Computed values

formula & system & lab value & functional & surface energy [J/m2] \\
\hline
face-centered cubic zirconium & (110) face, 14.2 Å film & Zr (α (hcp), P63/mmc): mean surface energy 1.9 J/m² & PET-OMAD-S (machine-learned potential) & 1.74 \\